Simulation summary

clean (110) surface of NiAl, surface Ni atom (bonded to 6 Al and 4 Ni, and to O of the adsorbate; 0.2 Å below the adsorbate-free surface's top heavy atom) beside reacted N2O (split into N2 (on Ni) and O (on Al and Ni)), θ = 1.08 nm⁻² | RPBE ΔSCF on r2SCAN+rVV10 geometries (remark: its lab check passed, but had no case like this; other products may be lower) | E_B(Ni 2p3/2) (E_F = 0, calibrated to one experimental line) 852.46 eV | binding energy offset of the nickel 2p3/2 photoemission peak from the substrate's own peak -0.41 eV
bare (010) surface of NiSi (space group Pnma, b < a and b < c), surface Ni atom (bonded to H and 5 Si, and to Si of the adsorbate; 0.2 Å above the adsorbate-free surface's top heavy atom) beside intact adsorbed trisilylamine, θ = 0.89 nm⁻² | PBEsol ΔSCF on r2SCAN+rVV10 geometries (remark: its lab check passed, but had no case like this; the thin slab distorts; the surface is metastable, as it has a lower form; partly dissociated, with a bond stretched by over 18%; its calibration, in a metal, may not carry over; at best metastable, as a reacted form is lower) | E_B(Ni 2p3/2) (E_F = 0, calibrated to one experimental line) 853.15 eV